DFT results

With HSE06, we obtain for WSe3Br6 [No. 2] a calculated band gap of 0.44 eV. With DD-r2SCANH with spin-orbit coupling, we obtain for K2HfI6 [No. 87] a calculated band gap of 3.57 eV. With PBE, we obtain for Ni2Hf3Ta2O13 [No. 6] a calculated band gap of 0.00 eV. With HSE06, we obtain for H2Si2O3 [No. 199] a calculated band gap of 8.26 eV. Calculations on Rb2SiF6 [No. 164] with r2SCAN+rVV10 yield a calculated band gap of 8.50 eV. With HSE06, we obtain for KAs2Te [No. 62] a calculated band gap of 1.34 eV. Calculations on TlLuTe2 [No. 166] with HSE06 yield a calculated band gap of 1.10 eV. Calculations on TiMoH4 [R-3m] with HSE06 yield a calculated band gap of 0.00 eV. Calculations on HgSc2Se4 [No. 10] with r2SCAN+rVV10 yield a calculated band gap of 0.64 eV. With GW (G₀W₀@r2SCAN), we obtain for K3Au(N3)2 [No. 164] (start: r²SCAN) a calculated band gap of 4.53 eV. Calculations on BaMgSi [Pnma] with HSE06 with spin-orbit coupling yield a calculated band gap of 0.34 eV. With DD-r2SCANH with spin-orbit coupling, we obtain for Ba2SrPb2O7 [No. 29] a calculated band gap of 2.02 eV. With r2SCAN, we obtain for GdIr3 [Pm-3m] a calculated band gap of 0.00 eV. With HSE06, we obtain for TaBr5 [No. 12] a calculated band gap of 2.87 eV. Calculations on paraelectric Sn2P2S6 with HSE06 yield a calculated band gap of 2.21 eV. With r2SCAN, we obtain for YZrFe8B2 [P6/mmm] a calculated band gap of 0.00 eV.